| formula | system | functional | remark | result |
|---|---|---|---|---|
| free-standing (010) slab of polar orthorhombic (Pca21) Hf0.5Zr0.5O2 with 8 cation layers | c as the polar axis, Hf layers alternating with Zr layers, each surface carrying 2 adsorbed H2O per 27 Å² | one-shot HSE06 on r2SCAN+rVV10 orbitals and geometries | not checked against measurements; sensitive to the arrangement of H; the k-mesh can miss a band edge | Eea relative to the bulk conduction-band edge (mean of both sides) 1.94 eV |
| free-standing (100) slab of polar orthorhombic (Pca21) HfO2 with 7 cation layers | bulk P ∥ c, clean slab | r2SCAN+rVV10 | not checked against measurements; the k-mesh can miss a band edge | Eea relative to the bulk conduction-band edge (mean of both sides) 3.06 eV |
| free-standing (011) slab of polar orthorhombic (Pca21) ZrO2 with 5 cation layers | bulk P ∥ c, clean slab | HSE06 on r2SCAN+rVV10 geometries | not checked against measurements; it may have no barrier to the lower form; only metastable; the k-mesh can miss a band edge | electron affinity from the bulk CBM at the positive polar surface 0.68 eV; bulk-based EA of the negatively polarized surface 2.11 eV |
| freestanding (110)-oriented rutile TiO2 (P42/mnm) film 4 cation layers thick | 2×1 slab, coverage of 2 HCl per 38 Å² on each face | one-shot HSE06 on r2SCAN+rVV10 orbitals and geometries | not checked against measurements; sensitive to the arrangement of H; one-shot gaps come out too wide in this compound; the k-mesh can miss a band edge | Eea relative to the bulk conduction-band edge (mean of both sides) 4.34 eV |